Compound; Symmetry; Case; Method; Remark; Ge impurity formation energy, referenced to bulk Ge and N₂ [eV]
NTa; No. 189; Ge_N; RPBE on r2SCAN geometries; "not checked against measurements; may not be converged with the cell's size"; 6.43